Simulation summary

Within LAK on r²SCAN geometries, an O atom (neighbours Ga at 1.92 Å (which has 4 O), Zn at 2.00 Å (4 O), In at 2.17 Å (4 O), Zn at 2.19 Å (4 O); 3.05 Å from the defect) at an O vacancy (charge +1; the missing O was bonded to 2 In and 1 Ga; nearest metals In at 1.6 Å, In at 2.3 Å, Ga at 2.8 Å, Zn at 3.3 Å and Ga at 3.4 Å) in amorphous In-Ga-Zn oxide (In:Ga:Zn = 1:3:2) (remark: not checked against measurements; a learned potential made the glass; this form is never the stable one in HSE06) is found to have a ¹⁷O isotropic hyperfine coupling constant of -36.9 MHz, a ¹⁷O hyperfine tensor eigenvalue closest to zero of -30.6 MHz, an intermediate-magnitude ¹⁷O A-tensor principal component of -30.8 MHz and an oxygen-17 principal hyperfine parameter A of largest magnitude of -49.2 MHz.
An O atom (neighbours In at 2.08 Å (which has 5 O), In at 2.17 Å (5 O), In at 2.19 Å (5 O), Zn at 2.25 Å (5 O); 2.54 Å from the defect) at an O vacancy (charge +1; the missing O was bonded to 3 In and 1 Ga; nearest metals In at 2.1 Å, In at 2.3 Å, Ga at 2.3 Å, In at 2.5 Å and Ga at 3.4 Å) in amorphous InGaZnO4 was studied in LAK on r²SCAN geometries (remark: not checked against measurements; a learned potential made the glass; it may ionize in a larger cell; this form is never the stable one in HSE06), where its ¹⁷O isotropic hyperfine coupling constant equals -70.6 MHz, its ¹⁷O hyperfine tensor eigenvalue closest to zero equals -65.4 MHz, its intermediate-magnitude ¹⁷O A-tensor principal component equals -66.1 MHz and its oxygen-17 principal hyperfine parameter A of largest magnitude equals -80.3 MHz.
Within r2SCAN meta-GGA, an O atom (neighbours Zn at 1.90 Å (which has 4 O), Zn at 1.96 Å (4 O), In at 2.10 Å (5 O), Zn at 2.13 Å (4 O); 2.4 Å from the defect) at interstitial H (charge 0; as H on metal; nearest metals Zn at 1.7 Å, In at 2.2 Å, Zn at 2.4 Å, Zn at 2.6 Å and Zn at 3.2 Å) in amorphous In-Ga-Zn oxide (In:Ga:Zn = 1:1:2) (remark: a learned potential made the glass; the structure isn't a minimum in HSE06; this form is never the stable one in HSE06) is found to have a ¹⁷O isotropic hyperfine coupling constant of -47.9 MHz, a ¹⁷O hyperfine tensor eigenvalue closest to zero of -27.8 MHz, an intermediate-magnitude ¹⁷O A-tensor principal component of -28.2 MHz and an oxygen-17 principal hyperfine parameter A of largest magnitude of -87.6 MHz.
Within LAK on r²SCAN geometries, an O atom (neighbours Zn at 2.02 Å (which has 3 O), In at 2.05 Å (4 O), In at 2.07 Å (5 O); 2.37 Å from the defect) at an O vacancy holding two H (charge +1; as two H on metals; the missing O was bonded to 1 In and 3 Zn; nearest metals Zn at 1.8 Å, Zn at 1.9 Å, Zn at 2.1 Å, In at 2.6 Å and Ga at 3.2 Å) in amorphous In-Ga-Zn oxide (In:Ga:Zn = 1:1:4) (remark: a learned potential made the glass; this form is never the stable one in HSE06) is found to have a ¹⁷O isotropic hyperfine coupling constant of -50.4 MHz, a ¹⁷O hyperfine tensor eigenvalue closest to zero of -34.6 MHz, an intermediate-magnitude ¹⁷O A-tensor principal component of -34.8 MHz and an oxygen-17 principal hyperfine parameter A of largest magnitude of -81.9 MHz.